formula  symmetry  system  theory  remark  result
ZnSe (F-43m) with Br on 6.25% of the Se sites (1.4×10²¹ cm⁻³)  -  periodic array of neutral dopants, at the undoped r2SCAN lattice, no spin-orbit coupling  DFT-r2SCAN  the same calculation in HSE06 missed its lab check  calculated Δ(EC − EV) of the pristine host with the same density n of jellium-compensated electrons -0.029 eV
cubic Y2O3  Ia-3  defect pair of a N substitutional on O and a Ca substitutional on Y (N(O)–Ca(Y)), charge state +2, C1 symmetry  HSE06 at r2SCAN's lattice  -  N-O bond distance at the defect site 1.250 Å
rutile GeO2  -  defect pair of a Si substitutional on Ge and an Al substitutional on Ge (Si(Ge)–Al(Ge)), lowest-energy configuration for each charge state  HSEsol  not checked against measurements  relaxation volume of the defect with charge -1, electron chemical potential at the VBM -4.5 Å^3; relaxation volume for q = -1, EF at the CBM -12.8 Å^3; formation energy shift per percent of tensile biaxial (001) strain, q = -1, at EF = EV 67 meV/%; dE^f/dε under [100] uniaxial tension, charge state -1, EF = EV 17 meV/%
aluminum nitride (AlN)  -  defect pair of the N self-interstitial and the N self-interstitial (N(i)–N(i)), charge -1, spin 1/2, about C1 symmetry, nucleus: Al with 4 N at 1.80 to 1.86 Å, 2.58 Å from the atom with the most spin  DD-PBE0 on HSE06 geometries  -  quadrupole coupling constant CQ(²⁷Al) 5.81 MHz; ∫(ρ↑ − ρ↓) dV over the atom's Voronoi cell 0.013 electrons
(0001) surface of ruthenium, initially bare, with 1.3 fluorine atoms added per square nanometer  -  recoil ejection of F from the surface, outermost F atom with 3 F-Ru bonds to the surface, 4.323 eV recoil along the outward surface normal, 0.76 nm² cell, 0 K, single trajectory  r2SCAN molecular dynamics  the fragment may still share charge with the slab where its flight was stopped  magnetization integrated over the atomic spheres of the F at 8.32 fs 0.00 μ_B; magnetization integrated over the atomic spheres of the F at 18.07 fs 0.00 μ_B; magnetization integrated over the atomic spheres of the F at 27.94 fs 0.00 μ_B; magnetization integrated over the atomic spheres of the F at 42.37 fs 0.42 μ_B; magnetization integrated over the atomic spheres of the F at 58.95 fs 0.48 μ_B
the reaction Ru(CO)2* → Ru(CO)* + CO* on Ru/Si-terminated CsCl-type RuSi(110) precovered with 8.2 SiCl per nm²  -  0.97 nm² cell  rev-vdW-DF2  this method missed its lab check on clean surfaces' barriers; the layer has a lower arrangement that the search missed; the barrier may be too high, as the path starts above the reactants' lowest state; the surface itself rearranges; the layer rearranges into a higher form than its reference, and a lower one may exist; the search may have missed a lower arrangement of the layer; the layer is metastable; no saddle was found on the path  gas-referenced peak energy of the proposed pathway relative to that on the bare surface 0.76 eV
magnesium oxide (MgO)  -  Pd substitutional on Mg (Pd(Mg)), N↑ − N↓ equivalent to 1 μB at q = -1 and 0 μB at q = -2  DFT-HSE06  such values missed their lab check  relaxation energy in charge state -1, from the equilibrium geometry of charge state -2 1.46 eV; Huang–Rhys factor S for relaxation in charge state -1 from the geometry of charge state -2 37; effective mode energy in charge state -1, one-dimensional -1/-2 configuration coordinate 33 meV; relaxation energy in charge state -2, from the equilibrium geometry of charge state -1 1.36 eV; Huang–Rhys factor S for relaxation in charge state -2 from the geometry of charge state -1 35; effective mode energy in charge state -2, one-dimensional -1/-2 configuration coordinate 31 meV
bare Ge(100), with buckled dimers (p(2×2))  -  band of the antisymmetric deformation of CH3 bonded to N (mixed with the antisymmetric deformation of CH3 bonded to C; scissor of CH2 bonded to C and N; 7 modes per cell) at the reacting site after the step Hf(NEtMe)4 → Hf(NEtMe)3* + NEtMe*, 1.3 nm² cell  r2SCAN+rVV10  the product may have lower forms  minimum harmonic wavenumber among the band's modes 1447 1/cm; highest harmonic normal-mode frequency within the band 1494 1/cm
outward diffusion of O at the Ni/Si-terminated NiSi(010) surface  -  axes b < a < c, the most weakly bound atom of an adsorbed layer of 10.4 O atoms/nm² (6 per cell), with the others left on the surface, from its most stable site 2.15 to 4.3 Å deep to that up to 2.15 Å deep  BEEF-vdW on rescaled rev-vdW-DF2 geometries  not checked against measurements  zero-point-exclusive overall barrier height 0.27 eV
gallium nitride (GaN)  -  defect pair of a Ca substitutional on Ga and a B substitutional on Ga (Ca(Ga)–B(Ga)), charge 0, spin 1/2, about Cs symmetry, nucleus: Ga with 4 N at 1.93 to 1.96 Å, 1.96 Å from the atom with the most spin  DFT-HSE06  -  ⁶⁹Ga quadrupole coupling constant 12.5 MHz; quadrupole asymmetry parameter 0.03; ∫(ρ↑ − ρ↓) dV over the atom's Voronoi cell -0.003 electrons; l = 0 projected spin population in the atom's PAW sphere -0.005 electrons; site-projected net spin of p character (PAW sphere) -0.011 electrons; atomic d spin population ρd (PAW sphere) 0.010 electrons
TiSi2  Cmcm  free-standing 0.78 nm diameter [001] nanowire, 12 atoms per repeat, as Ti4Si8  RPBE on rescaled r2SCAN geometries  -  g(EF), electronic density of states per atom at the Fermi level 0.807 states/(eV atom)
a-In–Ga–Zn–O with cation ratio In:Ga:Zn = 1:3:6  -  Ga atom (bonded to 4 O; 3.58 Å from the defect) at an O vacancy holding one H (charge -1; as H on metal; the missing O was bonded to 4 Zn; nearest metals Zn at 1.6 Å, Zn at 1.8 Å, Zn at 1.8 Å, Zn at 2.3 Å and Zn at 3.1 Å)  DFT-r2SCAN  not checked against measurements; a learned potential made the glass; metals trap two of the electrons, and in HSE06 such forms are almost never as stable as charge +1; without the cell's charged background, about 0.2 eV higher per unit of positive charge; with the core hole its sign may differ  initial-state chemical shift of the Ga 1s binding energy from its mean in the defect-free film 0.27 eV; initial-state contribution to the Ga 1s binding energy shift, referenced to the same atom with no defect present -0.06 eV
the gas-phase dissociation V(NtBu)F3⁻ → VF3⁻ + NtBu  -  -  ωB97M-V//ωB97X-D3(BJ)  not checked against measurements  ΔE of dissociation at 0 K 3.77 eV
SiO2(101) (α-cristobalite, 4.9 single silanols/nm²)  -  band of the Si-O stretch of OH bonded to Si (one mode per cell) at the reacting site after the step O-H* + Hf(NEt2)4 → O-Hf(NEt2)3* + HNEt2, computational cell 1.6 nm² in area  rev-vdW-DF2  not checked against measurements; the product may have lower forms  infrared intensity I⊥ (per cell, field perpendicular to the surface plane) 47 km/mol
Mo(110)-(2×1) with 0.5 ML of O in threefold hollow sites  -  O atom (bonded to C and Si, and to Mo of the surface; one of 2 alike) of intact adsorbed Si(OEt)4, surface concentration Γ = 0.89 nm⁻²  RPBE ΔSCF on r2SCAN+rVV10 geometries  not checked against measurements; at best metastable, as a reacted form is lower  core-level O 1s binding-energy shift (relative to O bonded to C and Si in gaseous Si(OEt)4, after adding the adsorbate-free surface's work function) 0.16 eV
β-Ga2O3  C2/m  Ti on Ga's site, on the Ga site with 6 O neighbours at a mean 2.00 Å, net spin 0 μB at charge +1 and 1 μB at charge 0  DD-r2SCAN  such values missed their lab check  relaxation energy in charge state +1, from the equilibrium geometry of charge state 0 1.13 eV; Huang–Rhys factor S for relaxation in charge state +1 from the geometry of charge state 0 19; effective mode energy in charge state +1, one-dimensional +1/0 configuration coordinate 56 meV; relaxation energy in charge state 0, from the equilibrium geometry of charge state +1 1.17 eV; Huang–Rhys factor S for relaxation in charge state 0 from the geometry of charge state +1 20; effective mode energy in charge state 0, one-dimensional +1/0 configuration coordinate 53 meV
amorphous In-Ga-Zn oxide (In:Ga:Zn = 2:1:3)  -  Zn atom (bonded to 4 O at 1.92 to 2.06 Å), defect-free, quenched sample 3  LAK on r2SCAN geometries  such values missed their lab check; a learned potential made the glass  ⁶⁷Zn NMR quadrupolar coupling parameter C_Q 12.8 MHz
molybdenum silicide (Mo3Si)  Pm-3n  Cr3Si-type phase, under pure shear stress on (011) along [100]  DFT-r2SCAN  past the first instability in r2SCAN  lowest vibrational frequency of a small supercell strained 28% in shear (rigid translations removed, imaginary shown as negative) -1.18 THz
V_O + F near the interface of a-ZrO2 on a-Al2O3  -  d_int = 0.1 Å (in a-Al2O3, from interface #1)  HISS  one site in one model; shallow levels aren't counted; the defect moves or rebonds away from this site; includes a wider rearrangement of the stack  lowest-formation-energy charge state with the Fermi level at the valence band edge of amorphous ZrO2 3 e; stable charge state with the Fermi level at the conduction band minimum of a-ZrO2 -1 e
surface reaction CCHCHCC_ads → CHCHCC_ads + C_ads at the Al/Ru-terminated (110) surface of RuAl  -  -  harmonic transition-state theory on rev-vdW-DF2  this method missed its lab check on barriers  log10 of the rate constant of the forward reaction in s⁻¹ at 200 °C -1.2; log10 of the rate constant of the forward reaction in s⁻¹ at 300 °C 1.4; log10 of the rate constant of the forward reaction in s⁻¹ at 400 °C 3.2; base-10 logarithm of the per-site reverse rate constant in s⁻¹ at 300 °C and unit coverages 2.1
the aqueous cleavage of the W-O bond of WO2(OH)-OWO2OH (a cluster model of WO3) by acid hydrolysis with H3O⁺  -  1 further explicit water, etchant at 1 mol/L, hydrolysis  PBE0-D3(BJ)/SMD//B3LYP-D4  this method missed its lab check; includes the metal's uptake of water; the metal may hold too few waters; with so few waters the separated reactants lie too high, so the etchant seems too reactive; forms with a further bridge, which can be much lower, were left out  ΔG of the reactant complex vs. separated reactants (25 °C) 13.0 kJ mol⁻¹; Gibbs free energy of the product complex relative to the separated reactants at 25 °C 35.3 kJ mol⁻¹
wet-etch step in which aqueous OH⁻ cleaves Si(OH)3-F at the Si-F bond  -  1 M etchant, 6 more waters treated explicitly, associative channel  r2SCAN-D4/SMD//B3LYP-D4  this method missed its lab check  ΔG of the reactant complex vs. separated reactants (25 °C) -34.4 kJ mol⁻¹; Gibbs free energy of the first transition state (Si-O bond formation and H transfer) relative to the separated reactants at 25 °C 19.7 kJ mol⁻¹; free energy of the adduct intermediate relative to the isolated reactants at 25 °C -22.3 kJ mol⁻¹; ΔG‡(TS2) with respect to the separated reactants for Si–F bond scission at 25 °C -1.2 kJ mol⁻¹; Gibbs free energy of the product complex relative to the separated reactants at 25 °C -45.9 kJ mol⁻¹
reaction SiCl* → Cl* + Si* on Si-terminated NbSi2(10-12) precovered with 3.9 N per nm²  -  slab area 1.53 × 10⁻¹⁴ cm² per cell  RPBE//rev-vdW-DF2  not checked against measurements; the surface itself rearranges; the layer rearranges into a lower form than its reference; the layer has a lower arrangement that the search missed; the search may have missed a lower arrangement of the layer  reaction energy with each species adsorbed separately 0.27 eV
gas-phase ion-pair production with cation rearrangement (e⁻ + TeCl(NiPr2) → TeCl⁻ + NiPr2⁺ + e⁻)  -  -  PBE0-D3(BJ)//ωB97X-D3(BJ)  not checked against measurements  thermodynamic threshold (T = 0 K) 4.33 eV